Calculated properties

DFT (r2SCAN) predicts that BaN$_4$Sn$_2$Sr (I$\bar{4}$, #82) (uniaxial strain ∥ [110]: -0.5%) has a c-axis lattice parameter of 7.862 Å, a density ρ of 6.042 g/cm³, an average nearest-neighbor distance of 2.224 Å, a shortest center-to-vertex distance in the Ba coordination polyhedron of 2.718 Å, a d$_{max}$ from Ba to its first coordination shell of 2.718 Å and a mean transverse normal strain of 0.242 %.
DFT (r2SCAN) gives Al4P3As (P-4m2) (-1.6% uniaxial strain along [100]) a c-axis lattice parameter of 11.12 Å, a density ρ of 2.742 g/cm³, an average nearest-neighbor distance of 2.374 Å, a shortest center-to-vertex distance in the Al coordination polyhedron of 2.365 Å, a d$_{max}$ from Al to its first coordination shell of 2.432 Å and a mean transverse normal strain of 0.391 %.
DFT (r2SCAN) gives AlAs$_2$Ga$_4$P$_3$ (R3m, #160) (biaxially strained by +3% in the (10$\bar{1}$0) plane) a c-axis lattice parameter of 49.44 Å, a density ρ of 4.102 g/cm³, an average nearest-neighbor distance of 2.406 Å, a shortest center-to-vertex distance in the Ga coordination polyhedron of 2.392 Å, a d$_{max}$ from Ga to its first coordination shell of 2.510 Å and an out-of-plane strain ε$_⊥$ for the (10$\bar{1}$0) orientation of -1.570 %.
DFT (r2SCAN) predicts that As$_2$BGa (R3m, #160) (biaxially strained by -0.5% in the (10$\bar{1}$0) plane) has a c-axis lattice parameter of 18.31 Å, a density ρ of 5.311 g/cm³, an average nearest-neighbor distance of 2.172 Å, a shortest center-to-vertex distance in the B coordination polyhedron of 2.063 Å, a d$_{max}$ from B to its first coordination shell of 2.235 Å and an out-of-plane strain ε$_⊥$ for the (10$\bar{1}$0) orientation of 0.240 %.
DFT (r2SCAN) predicts that B$_2$NNi$_2$Sr (I4/mmm, #139) (remark: doubtful: two programs disagree under PBEsol) has a c-axis lattice parameter of 10.27 Å.
DFT (r2SCAN) gives PbS$_2$Sn (Pmmn, #59) (remark: doubtful) a c-axis lattice parameter of 8.596 Å.
DFT (r2SCAN) gives BCuLaN (P4/nmm, #129) (remark: doubtful: two programs disagree under PBEsol) a c-axis lattice parameter of 7.843 Å.
DFT (r2SCAN) predicts that BCd (R$\bar{3}$m, #166) (remark: doubtful: two programs disagree under PBEsol) has a c-axis lattice parameter of 18.95 Å.